Computed values

HLE17 predicts that KRhSe2 [P-3m1] has an effective mass of electrons of 0.47 m0.
DFT (PBEsol) gives Ge1 Se2 Sr1 [Cm] an effective mass of electrons of 0.65 m0.
r2SCAN+D3(BJ)-ATM predicts that Ba2 Li1 O4 Sc1 [P4/mmm] has an effective mass of electrons of 0.59 m0.
SCAN gives K1 P1 S2 [P$\bar{3}$m1] an effective mass of electrons of 0.23 m0.
mBEEF predicts that Ga1 Li1 Si1 [P6$_{3}$/mmc] (remark: doubtful: the gap is so narrow that the bands may be inverted) has an effective mass of electrons of 0.11 m0.
r2SCAN meta-GGA gives Be1 Mg1 P4 Si2 [I$\bar{4}$] an effective mass of electrons of 0.38 m0.
r2SCAN+rVV10+SOC gives Br5 Cl1 Rb2 Zr1 [I4mm] (remark: doubtful) an effective mass of electrons of 1.43 m0.
DFT (PBEsol) gives Ga2 In2 N5 Y1 [Imm2] an effective mass of electrons of 0.11 m0.
r2SCAN meta-GGA predicts that CaGaAlSe4 [Cmcm] has an effective mass of electrons of 0.46 m0.
r2SCAN meta-GGA predicts that Cd1 Mg2 O4 Zn1 [Amm2] has an effective mass of electrons of 0.27 m0.
DFT (PBEsol) gives Cl6 Cs1 In2 Y1 [R3] an effective mass of electrons of 1.20 m0.
LAK predicts that Cs1 Na1 Sb2 Zn2 [P$\bar{3}$m1] has an effective mass of electrons of 0.46 m0.
DFT (PBEsol) gives Ba3SrHf2Se4S4 [P1] (remark: doubtful) an effective mass of electrons of 1.39 m0.
r2SCAN+D4 predicts that Ca1 Cs1 P1 [P4/nmm] has an effective mass of electrons of 0.56 m0.
HSE06 hybrid DFT gives Cd1 Pb3 S3 Se1 [R3m] an effective mass of electrons of 0.63 m0.
mTASK predicts that Ca3BPO3 [P63/mmc] has an effective mass of electrons of 1.07 m0.